ZrMnIn<sub>3</sub> (space group P2/m, no. 10)
functional: r2SCAN meta-GGA
remark: not the ground state
ΔE<sub>f</sub>: -0.20 eV atom⁻¹

RbIF (space group I4/mmm, no. 139)
functional: DFT-LDA
remark: doubtful: it includes the strain energy of another functional's geometry
ΔE<sub>f</sub>: -2.05 eV atom⁻¹

In<sub>4</sub>Sb<sub>2</sub>Te<sub>9</sub> (space group C2/m, no. 12)
functional: r2SCAN+rVV10
remark: doubtful: it includes the strain energy of another functional's geometry
ΔE<sub>f</sub>: -0.30 eV atom⁻¹

Sr<sub>6</sub>TeS<sub>4</sub>Se (space group C2/m, no. 12)
functional: GGA-PBEsol
ΔE<sub>f</sub>: -2.07 eV atom⁻¹

Th<sub>2</sub>PAsO (space group P2/m, no. 10)
functional: GGA-PBEsol
ΔE<sub>f</sub>: -1.87 eV atom⁻¹

Pd3Tl2Se2 (space group R-3m)
functional: rMS-RPBEl
ΔE<sub>f</sub>: -0.31 eV atom⁻¹

NaLi<sub>5</sub>O<sub>6</sub> (space group R32, no. 155)
functional: MACE-MPA-0+D3(BJ) (machine-learned potential)
ΔE<sub>f</sub>: -1.48 eV atom⁻¹

Zn<sub>2</sub>Ga<sub>2</sub>Al<sub>3</sub> (space group C2/m, no. 12)
functional: r2SCAN-L
remark: doubtful: it includes the strain energy of another functional's geometry
ΔE<sub>f</sub>: 0.08 eV atom⁻¹